We ran DD-RSH-CAM on the K(Zr) defect in tetragonal ZrO2 (P42/nmc, no. 137) and found that its transition level (-/3-) above E_v is 2.52 eV and its transition level (-/3-) below E_c is 4.14 eV.
When adsorbed COS on TMS-capped α-cristobalite SiO2(101), 2.4 O-TMS/nm² and 2.4 OH/nm² (adsorbed as the whole molecule, 0.61 per square nanometre) is calculated with r²SCAN+rVV10 (remark: not checked against measurements; one of several forms of this termination; at best metastable, as a reacted form is lower in r2SCAN+rVV10), the E_ads (negative for stable adsorption) is -0.34 eV.
When MoCl5* dissociation to MoCl4* + Cl* on H/Mo(110) with 5.3 H atoms/nm² (1.12 nm² of surface per periodic cell) is calculated with rev-vdW-DF2 (remark: this method missed its lab check on clean surfaces' barriers; further bonds break past the saddle), the E_TS relative to the gas-phase reactant is -6.39 eV.
When a surface O atom (bonded to 2 Ru, and to Si of the adsorbate; 0.5 Å above the adsorbate-free surface's top heavy atom) beside reacted SiMe2Cl2 (split into C2H6ClSi (on O and Ru) and Cl (on Ru)) on Ru(0001) surface with a 1/4 ML p(2×2) oxygen adlayer in hcp hollow sites (surface concentration Γ = 0.99 nm⁻²) is calculated with r²SCAN+rVV10 (remark: other products may be lower), the shortest O–Ru bond length is 2.14 Å, the maximum O–Ru bond length is 2.15 Å and the d(O–Si_ads) is 1.62 Å.
When the reaction IrF6(g) + (CH3)3CNH2(g) → Ir(s) + CH3CCH(g) + HCN(g) + 6 HF(g) is calculated with r²SCAN+rVV10//rev-vdW-DF2 (remark: this method missed its lab check, putting depositions too far uphill), the reaction energy (electronic) is 0.06 eV, the reaction Gibbs energy at 200 °C with all gaseous species at partial pressures of 1 bar is -4.63 eV, the reaction Gibbs energy at 300 °C with all gaseous species at partial pressures of 1 bar is -5.52 eV and the reaction Gibbs energy at 400 °C with all gaseous species at partial pressures of 1 bar is -6.41 eV.
We ran LAK on r²SCAN geometries on the 96 O atoms in low-density amorphous structure of InGaZnO4 at 4.75 grams per cubic centimetre (defect-free quenched configuration #2) (remark: such values missed their lab check; a learned potential made the glass) and found that its mean abs(C_Q) of O-17 over all sites is 4.03 MHz, its average magnitude of C_Q(¹⁷O) for the 73 O atoms bonded to 3 metals is 4.52 MHz and its average magnitude of C_Q(¹⁷O) for the 23 O atoms bonded to 4 metals is 2.46 MHz.
When Si-Sn bond oxidation in an aqueous medium with H2O2 as the oxidizing agent (SiGeSn represented by a Si(OH)3-SnH3 cluster) (3 extra explicit H2O, [etchant] = 1 M, multistep oxidation, not the lowest path found) is calculated with r²SCAN-D4/SMD//B3LYP-D4 (remark: this method missed its lab check), the Gibbs free energy of activation ΔG‡ at 25 °C for the greatest climb from the reactants or any previously reached minimum is 59.2 kJ mol⁻¹.
We ran PBEsol ΔSCF on r²SCAN geometries on a Si atom (bonded to 5 O at 1.63 to 1.81 Å; bonded to the added O; 3.8 Å into the amorphous SiO2 from the electrode's outer plane) at interstitial O (2.0 Å into the amorphous SiO2 from the electrode's outer plane) in a stack of junction of amorphous HfO2 and amorphous SiO2 between TiN(001) slabs with its oxygen content raised by 1.7 atoms per square nanometer (remark: atoms' shifts narrowly missed their lab check; one small model of the interface; the frozen core made Si's shifts 12% too large in test molecules) and found that its Si 2p core-level shift (CLS) referenced to the same atom in the defect-free cell is -0.97 eV, its initial-state part of the defect-induced Si 2p BE shift (same atom, with vs. without the defect) is -0.62 eV and its final-state relaxation contribution to the Si 2p BE shift vs. the same atom with no defect is -0.35 eV.
We ran optB86b-vdW on r²SCAN geometries on Ru diffusing by the vacancy mechanism in tetragonal Nb4N3 (I4/mmm, no. 139) (substitutional on the Nb site, paired with V_Nb) (remark: not checked against measurements; activation energies built on it missed their lab check) and found that its barrier to migration parallel to the (001) plane is 3.11 eV, its upper bound on the migration barrier for three-dimensional diffusion is 3.96 eV and its highest saddle-point energy for solute jumps, relative to the most stable solute–vacancy pair is 2.41 eV.
We ran BEEF-vdW on rescaled rev-vdW-DF2 geometries on silicon substituted for one niobium atom 0.7 Å beneath the silicon-terminated (10-12) surface of NbSi2 (remark: the same calculation in rev-vdW-DF2 missed its lab check on pure metals; metastable, as a structure with a displaced host atom lies lower) and found that its reaction energy ΔE for host + Si(s) → Si-substituted host + Nb(s) is 2.51 eV and its impurity segregation energy, E(this site) − E(same site type 4.1 Å deep) is -1.59 eV.
When the reaction MoF6 → MoF5* + F* at a full inhibitor layer of pyridine (bound by pyridine → C5H4N* + ½ H2; 4.5 per nm²) on clean TiN (100) facet (1.78 nm² supercell, gas pressure 10 Pa) is calculated with transition-state theory on rev-vdW-DF2//r²SCAN+rVV10 (remark: not checked against measurements; each molecule is taken to wait as the bound ion; from a constrained structure, not a true saddle; its electronic state is in doubt; the adsorbed precursor is ionized, so this holds only at about one per cell; the top may be a constrained point on the way into the layer; with estimated vibrations), the Arrhenius activation energy of the reaction from the adsorbed state at 400 °C is 1.19 eV, the lg(k/s⁻¹) for the reaction starting from the adsorbed state, 400 °C is 3.2 and the log10(forward TOF / s⁻¹) at 400 °C, without the back reaction is 3.2.
We ran r²SCAN on rocksalt-structured Al0.67Sc0.33N with 8.33% of its cation sites taken by Mg and 8.33% by Ti (zero stress, one Al24Sc16Ti4Mg4N48 special quasirandom structure (SQS)) (remark: the same calculation in r2SCAN+rVV10 missed its lab check) and found that its energy relative to the wurtzite phase is 46.4 meV per formula unit.
When Al-doped Si (Fd-3m, 9.2×10²⁰ cm⁻³, 1.85 at.% substitutional Al) (periodic neutral impurities, r2SCAN lattice of the undoped host, spin-orbit coupling neglected) is calculated with r²SCAN (remark: not checked against measurements), the free holes per dopant is 1.
We ran PBE0-D3(BJ)/SMD//B3LYP-D4 on the reaction Si(OH)3-OZr(OH)3 + H2O assisted by H3PO4 (aqueous Si–O cleavage, Zr silicate cluster model) (1 M etchant, 3 more waters treated explicitly, associative channel) (remark: this method missed its lab check; in ωB97M-V/SMD it lies below a neighboring minimum, so is no barrier from that side; includes the metal's uptake of water; the metal may hold too few waters; forms with a further bridge, which can be much lower, were left out) and found that its Gibbs free energy change from the isolated reactants to the second transition state (hydrogen transfer) at 25 °C is 12.7 kJ mol⁻¹.
We ran r²SCAN on HSE06 geometries on the O(i)-C(Al) associate in corundum (Al2O3) (charge +2, spin 1/2, about C1 symmetry, nucleus: O with 3 Al at 1.86 to 1.93 Å and 1 O at 2.08 Å, with the most spin) and found that its oxygen-17 quadrupole coupling constant (QCC) is -10.8 MHz and its spin density integrated over the atom's Voronoi cell is 0.699 electrons.
When Si–H bond cleavage in Si(OH)2F-H by OH⁻ in aqueous solution (3 additional explicit water molecules, 1 M etchant, associative pathway, not the lowest path found) is calculated with ωB97M-V/C-PCM//B3LYP-D4 (remark: this method missed its lab check), the Gibbs free energy of activation ΔG‡ at 25 °C for the greatest climb from the reactants or any previously reached minimum is 57.6 kJ mol⁻¹.
We ran PBEsol on MnP-type NiSi with S substituted on Si sites at the (110) twin boundary (0.68 nm² per solute atom) (remark: not checked against measurements) and found that its min E_seg vs. substitutional solute in bulk NiSi (E_seg < 0: segregation favored) is -0.24 eV.
When interstitial As in HfO2 (Pca21) (in the growth that favours it most, with chemical potentials relative to the elements of 0 eV for As) is calculated with r²SCAN with HSE06 band edges (remark: a lower state may be missing; an unsure finite-size correction; not checked against measurements), the charge-state +5 formation energy (E_F at the VB maximum) is -5.42 eV and the charge-state +4 formation energy (E_F at the VB maximum) is -3.04 eV.
When an In atom (bonded to 5 O; 3.90 Å from the defect) at an O vacancy (charge +2; the missing O was bonded to 2 In and 1 Zn; nearest metals Zn at 2.2 Å, In at 2.3 Å, In at 2.7 Å, Zn at 3.2 Å and In at 3.3 Å) in amorphous In-Ga-Zn oxide (In:Ga:Zn = 5:1:3) is calculated with r²SCAN (remark: not checked against measurements; a learned potential made the glass; without the cell's charged background, about 0.2 eV higher per unit of positive charge; with the core hole its sign may differ), the initial-state contribution to the In 1s binding energy shift from the average over In atoms in the defect-free film is 0.26 eV and the initial-state ΔBE(In 1s) vs. the same atom without the defect is 0.21 eV.
We ran PBEsol on [1-210] symmetric tilt grain boundary with (10-15) boundary plane in hcp Zr (remark: not checked against measurements; the work of separation may be too high; may not be converged; may depend on the cell's size) and found that its separation energy is 3.12 J m⁻².
When the reaction Rh(CH2CHCHCH2)* → Rh* + CH2CHCHCH2* on Rh(111) is calculated with RPBE//rev-vdW-DF2 (remark: the saddle has no imaginary mode on a rigid slab), the E_a from the adsorbed reactant is 0.66 eV.
We ran r²SCAN on orthorhombic Ir3Y2Si5 (Ibam, no. 72) (r2SCAN cell and atomic positions, with b > a > c) and found that its specific Sharvin conductance, (111) plane is 0.273 ×10¹⁵ S/m².
We ran PBEsol on the clean ZrN(100) surface with an adsorbed Pt_3 cluster (most stable configuration found, no reaction with the surface) (remark: the same calculation in r2SCAN+rVV10 missed its lab check) and found that its binding energy per atom relative to isolated adatoms (positive = bound) is 0.49 eV, its adatom detachment energy (one atom, final state an isolated adatom) is 1.16 eV and its excess energy per atom relative to the bulk metal is 0.73 eV.
When an extra K atom in amorphous CaMgSi2O6 (Fermi level at mid-gap) is calculated with PBEsol on r²SCAN geometries (remark: not checked against measurements; a learned potential made the glass), the lowest-energy charge state is 1 e.
We ran rev-vdW-DF2 on the surface reaction Al(CH3CH(CH2)CH3)F(ads) → AlF(ads) + CH3CH(CH2)CH3(ads) on CoAl(110) with Al/Co termination (remark: this method missed its lab check) and found that its E_a from the adsorbed reactant is 0.27 eV.
When the aqueous conversion of [Fe(NO3)(OH)(H2O)4]⁺ (octahedral, sextet, ligand bound by 1 O) to [Fe(NO3)(OH)(H2O)4]⁺ (pentagonal bipyramidal, sextet, ligand bound by 2 O) (ligand, in any protonation state: nitrate) is calculated with LC-ωPBE-D3(BJ)/SMD//B3LYP-D4 with no outer waters (remark: not checked against measurements; a structure keeps a stray imaginary mode), the standard Gibbs free energy change at 25 °C is 2.1 kJ mol⁻¹.
We ran LAK on r²SCAN geometries on an O atom (bonded to 4 Zn; 2.81 Å from the defect) at an O vacancy holding one H (charge -1; as H on metal; the missing O was bonded to 1 Ga and 3 Zn; nearest metals Zn at 1.5 Å, Zn at 1.6 Å, Zn at 1.8 Å, Zn at 2.0 Å and Zn at 3.3 Å) in amorphous Ga-Zn mixed oxide with a molar Ga-to-Zn ratio of 1:2 (remark: such values missed their lab check; a learned potential made the glass; metals trap two of the electrons, and in HSE06 such forms are almost never as stable as charge +1) and found that its NQCC C_Q for ¹⁷O is 2.32 MHz.
When N impurity replacing O at the 180° DW on (100) in the polar o-phase (Pca2_1) of ZrO2 (DW type: tetragonal pattern conserved with no polar-layer offset, charge: -1, defect position in nonpolar parent cell: (0.25, 0.75, 0.25), site: 3-fold O, DW area per defect: 51 Å², DW motion: O stays in its cation tetrahedron) is calculated with PBEsol on r²SCAN+rVV10 geometries (remark: not checked against measurements; the fixed cell favours places midway through a step; depends on the cell's width; uncorrected for its images' field, which can attract the wall), the energy barrier for the domain wall to step through the defect in the easier direction is 0.088 eV, the E_b (wall step through the defect, harder direction) is 0.212 eV, the overall DW propagation barrier across the defect site (easier direction) is 0.297 eV and the overall energy barrier for the domain wall to pass the defect, harder direction is 0.306 eV.
We ran r²SCAN+rVV10 on a single Cu adatom on Cu(100) with Ni in a quarter of its top layer (remark: not checked against measurements; the added element's arrangement is assumed) and found that its E_d (hopping, easiest direction) is 0.733 eV and its exchange diffusion barrier with a surface atom is 0.872 eV.
We ran r²SCAN on an O atom (bonded to 4 In at 2.10 to 2.25 Å) in amorphous 2:1:1 indium-gallium-zinc oxide (defect-free quenched configuration #7) (remark: such values missed their lab check; a learned potential made the glass) and found that its NQCC C_Q for ¹⁷O is -1.04 MHz and its electric-field-gradient (EFG) asymmetry η is 0.58.
We ran rev-vdW-DF2 on the (221) face of cubic CoSi2 (Fm-3m, no. 225) (outer planes as cut: Co/Si2/Co/Si2 at depths of 0.0/0.4/0.9/1.3 Å) (remark: not checked against measurements) and found that its γ_surf (at mid-range chemical potentials) is 2.21 J m⁻², its γ_surf (Si-poor limit) is 2.18 J m⁻² and its γ_surf (Si-rich limit) is 2.24 J m⁻².
We ran r²SCAN on r²SCAN+rVV10 geometries on a free-standing (101) film of 8 cation layers cut from polar orthorhombic (Pca21) Hf0.5Zr0.5O2 (polar axis c, Hf and Zr in alternate planes, with 1 × (O replaced by 2 F) on each face per 37 Å² cell) (remark: not checked against measurements; it may have no barrier to the lower form; only metastable) and found that its vacuum-level shift on going from the negatively to the positively polarised face is -1.86 eV.